Simulation summary

compound & system & method & remark & adsorption energy of the pre-reaction complex (negative if exothermic) [eV] & reaction energy ΔEr (free reactants → free products) [eV] & E(adsorbed products) − E(separated reactants) [eV] & energy required to desorb the volatile reaction product [eV] \\
\hline
α-cristobalite SiO2(101) surface with 4.9 single silanols/nm² & etch step (*O)SiF2(CH3) + HF(g) → *OH + SiF3(CH3)(g) (HF breaking the last Si-O back bond), 1.63 nm² supercell & HSE06-D3(BJ)//r2SCAN+rVV10 with a CCSD(T) cluster correction & not checked against measurements & -0.54 & 0.02 & -0.31 & 0.34 \\